Relaxed structures from a DFT study of interstitial Au at the Lomer edge dislocation in Si (Fd-3m)

They can include metastable forms and reference structures, such as a clean host or a free molecule. Learned potentials proposed many of the starting structures, and made any amorphous part.

The defect in the dipole's cell (AuSi560, net moment 1 μB), relaxed in r2SCAN:
561
Lattice="19.118 -19.3038 -1.9265 19.1181 19.3038 1.9234 0 0 15.3992" pbc="T T T"
Si 19.239 -17.232 0.005
Si 21.245 -15.857 0
Si 17.472 -15.77 0.028
Si 15.893 -11.678 0.001
Si 19.632 -11.73 0.001
Si 23.461 -11.74 -0.002
Si 12.123 -11.562 0
Si 25.433 -10.383 -0.002
Si 14.045 -10.297 0
Si 17.779 -10.318 0
Si 21.548 -10.342 -0.001
Si 8.271 -6.48 -0.001
Si 12.104 -6.479 -0.001
Si 15.803 -6.318 -0.001
Si 19.488 -6.205 -0.002
Si 23.32 -6.196 -0.002
Si 27.152 -6.227 -0.003
Si 31.211 -6.029 -0.003
Si 10.187 -5.241 -0.001
Si 6.492 -5.028 -0.001
Si 13.882 -5.027 -0.001
Si 17.545 -4.818 -0.002
Si 21.338 -4.814 -0.002
Si 25.188 -4.777 -0.002
Si 29.038 -4.825 -0.002
Si 33.344 -4.731 -0.003
Au 30.33 -2.307 0
Si 9.009 -1.247 -0.002
Si 11.387 -1.248 -0.001
Si 5.443 -0.763 -0.001
Si 14.961 -0.762 -0.002
Si 1.605 -0.698 -0.001
Si 18.821 -0.706 -0.002
Si 22.679 -0.666 -0.002
Si 36.013 -0.634 -0.003
Si 26.598 -0.546 -0.002
Si 32.392 -0.24 -0.004
Si 28.883 -3.274 1.803
Si 31.994 -1.684 1.781
Si 18.88 -18.58 1.925
Si 21.406 -14.491 1.928
Si 19.559 -13.08 1.937
Si 23.4 -13.137 1.927
Si 15.832 -12.987 1.928
Si 10.189 -9.02 1.925
Si 14.039 -9.016 1.926
Si 17.768 -8.988 1.927
Si 21.529 -8.961 1.929
Si 25.399 -8.98 1.948
Si 29.293 -8.93 1.925
Si 8.259 -7.754 1.925
Si 12.117 -7.752 1.925
Si 15.879 -7.627 1.926
Si 19.606 -7.565 1.926
Si 23.439 -7.582 1.931
Si 10.193 -3.996 1.924
Si 6.595 -3.728 1.925
Si 13.793 -3.727 1.924
Si 17.354 -3.462 1.923
Si 21.143 -3.445 1.923
Si 25.008 -3.375 1.92
Si 33.631 -3.331 1.903
Si 8.51 -2.478 1.924
Si 11.878 -2.479 1.925
Si 5.012 -2.096 1.924
Si 15.379 -2.096 1.924
Si 19.152 -2.052 1.924
Si 22.963 -2.027 1.921
Si 35.682 -2.001 1.918
Si 26.852 -1.932 1.909
Si 7.953 1.899 1.925
Si 12.445 1.899 1.924
Si 3.966 2.029 1.927
Si 16.44 2.026 1.924
Si 20.295 2.058 1.924
Si 24.092 2.099 1.925
Si 27.652 2.439 1.901
Si 31.025 2.494 1.922
Si 10.198 3.117 1.925
Si 6.062 3.349 1.925
Si 14.338 3.349 1.924
Si 18.281 3.442 1.924
Si 22.109 3.462 1.925
Si 25.722 3.691 1.913
Si 32.95 3.737 1.926
Si 29.318 3.985 1.919
Si 8.252 7.482 1.924
Si 12.127 7.49 1.924
Si 16.032 7.577 1.924
Si 19.876 7.563 1.924
Si 23.615 7.612 1.922
Si 27.379 7.738 1.923
Si 10.184 8.927 1.924
Si 14.052 8.944 1.924
Si 17.954 8.959 1.924
Si 21.726 8.977 1.923
Si 25.456 9.002 1.923
Si 29.309 9.005 1.923
Si 23.685 12.986 1.923
Si 16.111 13.135 1.924
Si 19.985 13.104 1.924
Si 18.129 14.501 1.923
Si 21.94 14.486 1.923
Si 17.618 -14.443 1.951
Si 27.308 -7.552 1.96
Si 34.634 2.203 1.981
Si 8.272 -6.479 3.85
Si 12.107 -6.476 3.849
Si 15.813 -6.314 3.85
Si 27.318 -6.036 3.841
Si 31.265 -5.998 3.819
Si 10.189 -5.24 3.849
Si 6.492 -5.027 3.85
Si 13.888 -5.026 3.85
Si 17.559 -4.816 3.849
Si 21.367 -4.808 3.849
Si 25.246 -4.747 3.85
Si 33.351 -4.713 3.831
Si 29.275 -4.55 3.816
Si 9.004 -1.246 3.85
Si 11.384 -1.246 3.85
Si 14.964 -0.762 3.85
Si 22.693 -0.668 3.849
Si 26.629 -0.558 3.844
Si 32.02 -0.508 3.832
Si 12.834 0.548 3.85
Si 16.769 0.673 3.849
Si 20.637 0.713 3.849
Si 24.507 0.761 3.847
Si 28.127 1.209 3.832
Si 30.516 1.24 3.832
Si 14.214 4.747 3.85
Si 18.104 4.813 3.849
Si 21.922 4.816 3.849
Si 25.617 5 3.839
Si 29.311 5.227 3.847
Si 16.104 6.175 3.85
Si 19.972 6.197 3.849
Si 23.688 6.294 3.844
Si 27.39 6.461 3.848
Si 31.23 6.468 3.849
Si 17.955 10.349 3.85
Si 21.726 10.312 3.849
Si 25.456 10.285 3.849
Si 14.049 10.381 3.848
Si 16.039 11.737 3.85
Si 19.884 11.737 3.849
Si 23.615 11.674 3.849
Si 12.113 11.827 3.844
Si 22.154 15.841 3.848
Si 18.371 15.871 3.845
Si 20.365 17.26 3.845
Si 19.216 -17.242 3.852
Si 21.228 -15.864 3.85
Si 17.413 -15.827 3.853
Si 15.888 -11.679 3.854
Si 19.634 -11.726 3.86
Si 23.456 -11.746 3.86
Si 12.118 -11.565 3.852
Si 25.427 -10.393 3.868
Si 14.04 -10.299 3.851
Si 17.777 -10.32 3.853
Si 21.549 -10.341 3.858
Si 19.508 -6.198 3.85
Si 23.366 -6.175 3.852
Si 5.426 -0.764 3.851
Si 1.567 -0.703 3.852
Si 18.827 -0.707 3.85
Si 35.944 -0.653 3.851
Si 7.556 0.549 3.85
Si 3.624 0.674 3.851
Si 34.152 0.798 3.85
Si 10.196 4.578 3.85
Si 6.178 4.744 3.852
Si 33.022 5.03 3.853
Si 8.234 6.04 3.852
Si 12.154 6.044 3.85
Si 31.583 -1.882 5.75
Si 18.861 -18.59 5.772
Si 17.591 -14.474 5.774
Si 21.398 -14.498 5.776
Si 19.539 -13.101 5.774
Si 23.393 -13.143 5.779
Si 15.823 -12.997 5.774
Si 10.188 -9.019 5.774
Si 14.041 -9.013 5.774
Si 17.774 -8.983 5.775
Si 21.545 -8.948 5.775
Si 25.438 -8.933 5.774
Si 29.309 -8.906 5.767
Si 8.259 -7.753 5.775
Si 12.118 -7.75 5.774
Si 15.883 -7.625 5.774
Si 19.616 -7.562 5.775
Si 23.457 -7.568 5.777
Si 27.361 -7.475 5.772
Si 10.191 -3.994 5.774
Si 6.585 -3.726 5.774
Si 13.799 -3.724 5.774
Si 17.375 -3.459 5.773
Si 21.197 -3.436 5.773
Si 25.142 -3.343 5.772
Si 33.475 -3.331 5.767
Si 29.304 -3.094 5.754
Si 8.504 -2.479 5.774
Si 11.879 -2.479 5.775
Si 4.993 -2.099 5.774
Si 15.391 -2.096 5.773
Si 19.182 -2.052 5.774
Si 23.036 -2.02 5.773
Si 35.585 -2.012 5.769
Si 27.038 -1.897 5.77
Si 7.947 1.898 5.775
Si 12.444 1.899 5.775
Si 3.952 2.025 5.777
Si 16.44 2.026 5.774
Si 20.295 2.057 5.774
Si 24.093 2.094 5.773
Si 34.547 2.116 5.78
Si 27.626 2.45 5.76
Si 31.006 2.466 5.767
Si 10.195 3.117 5.776
Si 6.053 3.347 5.776
Si 14.337 3.349 5.775
Si 18.28 3.442 5.775
Si 22.108 3.459 5.774
Si 25.706 3.702 5.768
Si 32.927 3.717 5.77
Si 29.31 3.974 5.767
Si 8.254 7.485 5.778
Si 12.128 7.492 5.776
Si 16.031 7.579 5.774
Si 19.876 7.563 5.774
Si 23.617 7.608 5.771
Si 27.378 7.734 5.774
Si 10.189 8.932 5.778
Si 14.052 8.948 5.774
Si 17.954 8.959 5.775
Si 21.728 8.974 5.772
Si 25.456 9 5.774
Si 29.306 9.004 5.774
Si 23.684 12.987 5.774
Si 16.116 13.149 5.769
Si 19.985 13.106 5.774
Si 18.129 14.504 5.769
Si 21.938 14.486 5.773
Si 19.213 -17.245 7.694
Si 21.224 -15.869 7.695
Si 17.411 -15.829 7.692
Si 15.889 -11.679 7.694
Si 19.637 -11.724 7.688
Si 23.468 -11.731 7.695
Si 12.119 -11.565 7.695
Si 25.445 -10.366 7.696
Si 14.041 -10.299 7.696
Si 17.779 -10.32 7.695
Si 21.553 -10.339 7.692
Si 8.271 -6.478 7.699
Si 12.109 -6.475 7.698
Si 15.817 -6.312 7.698
Si 19.518 -6.194 7.698
Si 23.385 -6.165 7.698
Si 27.343 -6.024 7.697
Si 31.272 -6.013 7.697
Si 10.19 -5.24 7.699
Si 6.49 -5.027 7.699
Si 13.891 -5.026 7.698
Si 17.566 -4.816 7.698
Si 21.381 -4.806 7.698
Si 25.275 -4.737 7.698
Si 33.341 -4.725 7.697
Si 29.309 -4.552 7.697
Si 9.002 -1.247 7.698
Si 11.383 -1.245 7.699
Si 5.419 -0.766 7.699
Si 14.967 -0.763 7.698
Si 1.552 -0.707 7.699
Si 18.835 -0.708 7.698
Si 22.707 -0.668 7.698
Si 35.916 -0.662 7.696
Si 26.653 -0.549 7.697
Si 31.972 -0.543 7.696
Si 7.551 0.546 7.699
Si 12.836 0.547 7.699
Si 3.614 0.67 7.699
Si 16.773 0.671 7.698
Si 20.644 0.712 7.698
Si 24.518 0.762 7.698
Si 34.111 0.774 7.696
Si 28.123 1.23 7.697
Si 30.507 1.238 7.697
Si 10.196 4.579 7.7
Si 6.175 4.744 7.701
Si 14.213 4.748 7.7
Si 18.103 4.814 7.699
Si 21.922 4.814 7.699
Si 25.611 5.002 7.697
Si 33.014 5.016 7.697
Si 29.308 5.216 7.697
Si 8.235 6.041 7.702
Si 12.154 6.046 7.701
Si 16.103 6.178 7.7
Si 19.971 6.196 7.699
Si 23.685 6.295 7.698
Si 27.39 6.456 7.697
Si 31.226 6.458 7.697
Si 21.728 10.311 7.698
Si 25.456 10.285 7.698
Si 14.051 10.394 7.693
Si 17.955 10.353 7.698
Si 16.04 11.747 7.696
Si 19.885 11.737 7.698
Si 23.615 11.675 7.698
Si 12.124 11.856 7.686
Si 22.126 15.843 7.698
Si 18.304 15.872 7.697
Si 20.321 17.254 7.697
Si 18.879 -18.582 9.621
Si 21.404 -14.495 9.614
Si 17.617 -14.444 9.594
Si 19.557 -13.082 9.607
Si 23.398 -13.142 9.612
Si 15.832 -12.989 9.618
Si 10.19 -9.02 9.622
Si 14.042 -9.015 9.621
Si 17.774 -8.986 9.62
Si 21.541 -8.955 9.618
Si 25.437 -8.934 9.62
Si 29.308 -8.907 9.627
Si 8.26 -7.754 9.623
Si 12.119 -7.752 9.622
Si 15.884 -7.627 9.621
Si 19.615 -7.564 9.62
Si 23.454 -7.572 9.617
Si 27.36 -7.476 9.621
Si 10.191 -3.994 9.623
Si 6.585 -3.726 9.623
Si 13.799 -3.724 9.623
Si 17.375 -3.46 9.622
Si 21.197 -3.437 9.622
Si 25.142 -3.343 9.623
Si 33.475 -3.331 9.627
Si 29.305 -3.093 9.64
Si 8.504 -2.479 9.623
Si 11.879 -2.479 9.623
Si 4.993 -2.099 9.624
Si 15.391 -2.097 9.623
Si 19.182 -2.052 9.623
Si 23.036 -2.021 9.622
Si 35.585 -2.012 9.623
Si 27.038 -1.897 9.625
Si 31.583 -1.882 9.644
Si 7.947 1.897 9.623
Si 12.445 1.898 9.623
Si 3.951 2.024 9.622
Si 16.44 2.026 9.622
Si 20.295 2.057 9.622
Si 24.093 2.093 9.623
Si 34.546 2.115 9.613
Si 27.626 2.449 9.634
Si 31.005 2.465 9.627
Si 10.196 3.115 9.623
Si 6.054 3.344 9.622
Si 14.338 3.348 9.623
Si 18.28 3.442 9.623
Si 22.109 3.458 9.623
Si 25.706 3.702 9.627
Si 32.926 3.716 9.623
Si 29.31 3.973 9.627
Si 8.261 7.496 9.623
Si 12.129 7.5 9.623
Si 16.029 7.585 9.623
Si 19.875 7.565 9.623
Si 23.617 7.607 9.624
Si 27.378 7.734 9.621
Si 10.194 8.948 9.623
Si 14.05 8.959 9.623
Si 17.953 8.963 9.623
Si 21.729 8.974 9.623
Si 25.456 9 9.622
Si 29.307 9.003 9.621
Si 23.682 12.988 9.622
Si 16.114 13.147 9.623
Si 19.981 13.107 9.623
Si 18.12 14.501 9.623
Si 21.933 14.486 9.623
Si 19.239 -17.232 11.541
Si 21.245 -15.858 11.543
Si 17.472 -15.771 11.517
Si 15.892 -11.679 11.544
Si 19.631 -11.732 11.541
Si 23.456 -11.748 11.535
Si 12.123 -11.563 11.546
Si 25.426 -10.395 11.527
Si 14.044 -10.298 11.546
Si 17.779 -10.32 11.544
Si 21.547 -10.345 11.54
Si 8.272 -6.479 11.548
Si 12.108 -6.478 11.547
Si 15.813 -6.316 11.546
Si 19.508 -6.199 11.544
Si 23.365 -6.177 11.541
Si 10.19 -5.241 11.548
Si 6.492 -5.028 11.548
Si 13.888 -5.027 11.547
Si 17.559 -4.817 11.546
Si 21.367 -4.81 11.546
Si 25.246 -4.748 11.544
Si 9.004 -1.247 11.547
Si 11.384 -1.246 11.548
Si 5.426 -0.765 11.547
Si 14.964 -0.763 11.547
Si 1.566 -0.703 11.547
Si 18.828 -0.707 11.546
Si 22.693 -0.669 11.546
Si 35.943 -0.654 11.541
Si 7.556 0.548 11.548
Si 12.835 0.548 11.547
Si 3.624 0.673 11.548
Si 16.77 0.672 11.547
Si 20.637 0.713 11.546
Si 24.507 0.76 11.548
Si 34.151 0.797 11.542
Si 10.197 4.579 11.546
Si 6.179 4.745 11.544
Si 14.214 4.748 11.547
Si 18.104 4.814 11.547
Si 21.922 4.816 11.546
Si 33.021 5.029 11.54
Si 29.311 5.227 11.547
Si 8.237 6.042 11.543
Si 12.155 6.046 11.546
Si 16.103 6.178 11.547
Si 19.972 6.197 11.547
Si 27.39 6.461 11.547
Si 31.23 6.467 11.545
Si 21.727 10.313 11.547
Si 25.457 10.285 11.546
Si 17.955 10.353 11.549
Si 19.884 11.739 11.547
Si 23.615 11.674 11.546
Si 22.126 15.843 11.548
Si 18.304 15.871 11.549
Si 20.321 17.254 11.548
Si 27.318 -6.037 11.553
Si 31.265 -5.998 11.576
Si 33.351 -4.713 11.563
Si 29.275 -4.55 11.578
Si 26.629 -0.558 11.551
Si 32.019 -0.509 11.563
Si 28.127 1.209 11.562
Si 30.516 1.24 11.562
Si 25.617 4.999 11.556
Si 23.688 6.293 11.551
Si 14.05 10.393 11.554
Si 16.04 11.747 11.551
Si 12.123 11.856 11.561
Si 25.399 -8.981 13.447
Si 27.308 -7.552 13.434
Si 34.634 2.203 13.41
Si 18.928 -18.573 13.472
Si 17.61 -14.454 13.472
Si 21.407 -14.491 13.471
Si 19.553 -13.087 13.471
Si 23.401 -13.136 13.469
Si 15.836 -12.985 13.473
Si 10.189 -9.02 13.473
Si 14.04 -9.016 13.472
Si 17.768 -8.989 13.471
Si 21.529 -8.962 13.467
Si 29.293 -8.931 13.47
Si 8.259 -7.753 13.473
Si 12.118 -7.752 13.472
Si 15.88 -7.627 13.472
Si 19.606 -7.566 13.47
Si 23.439 -7.583 13.464
Si 10.194 -3.997 13.473
Si 6.596 -3.729 13.473
Si 13.793 -3.728 13.472
Si 17.354 -3.463 13.472
Si 21.143 -3.446 13.472
Si 25.007 -3.376 13.474
Si 33.63 -3.33 13.491
Si 8.511 -2.479 13.473
Si 11.878 -2.48 13.472
Si 5.012 -2.097 13.474
Si 15.379 -2.096 13.472
Si 19.152 -2.052 13.472
Si 22.963 -2.027 13.474
Si 35.682 -2.001 13.475
Si 26.852 -1.932 13.486
Si 7.954 1.899 13.471
Si 12.445 1.899 13.472
Si 3.966 2.029 13.47
Si 16.44 2.027 13.472
Si 20.295 2.059 13.471
Si 24.092 2.099 13.471
Si 27.652 2.439 13.493
Si 31.025 2.493 13.472
Si 10.199 3.117 13.471
Si 6.062 3.349 13.47
Si 14.338 3.349 13.472
Si 18.28 3.443 13.472
Si 22.109 3.462 13.471
Si 25.722 3.691 13.482
Si 32.95 3.736 13.467
Si 29.318 3.985 13.475
Si 8.254 7.484 13.469
Si 12.128 7.492 13.471
Si 16.031 7.579 13.473
Si 19.876 7.563 13.472
Si 23.615 7.611 13.473
Si 27.379 7.737 13.471
Si 10.189 8.932 13.469
Si 14.052 8.947 13.473
Si 17.954 8.959 13.472
Si 21.727 8.976 13.472
Si 25.456 9.002 13.472
Si 29.309 9.005 13.471
Si 23.685 12.987 13.471
Si 16.116 13.148 13.478
Si 19.985 13.106 13.472
Si 18.128 14.504 13.477
Si 21.938 14.486 13.473
Si 28.883 -3.275 13.591
Si 31.991 -1.687 13.613
Si 7.566 0.55 15.398
Si 12.834 0.549 15.398
Si 3.648 0.679 15.399
Si 16.767 0.673 15.397
Si 20.63 0.716 15.397
Si 24.492 0.769 15.397
Si 34.394 1.002 15.395
Si 28.177 1.165 15.397
Si 30.596 1.244 15.397
Si 10.196 4.577 15.397
Si 6.178 4.744 15.397
Si 14.214 4.747 15.398
Si 18.105 4.812 15.398
Si 21.923 4.815 15.398
Si 25.615 5.006 15.397
Si 33.029 5.031 15.396
Si 29.315 5.234 15.397
Si 8.235 6.039 15.396
Si 12.154 6.044 15.397
Si 16.104 6.175 15.398
Si 19.972 6.196 15.398
Si 23.686 6.297 15.397
Si 27.392 6.464 15.397
Si 31.236 6.469 15.396
Si 17.955 10.349 15.397
Si 21.726 10.313 15.397
Si 25.456 10.286 15.397
Si 14.049 10.381 15.399
Si 16.039 11.737 15.397
Si 19.884 11.738 15.397
Si 23.615 11.675 15.396
Si 12.113 11.827 15.403
Si 22.154 15.84 15.397
Si 18.371 15.871 15.402
Si 20.365 17.26 15.4
